Computed values

face-centered cubic Pt was studied in rev-vdW-DF2, where its near-Fermi-level density of states (DOS, window half-width ≈ 0.2 eV) equals 1.847 states/eV per atom and its average band velocity magnitude at EF equals 4.156 10⁵ m/s.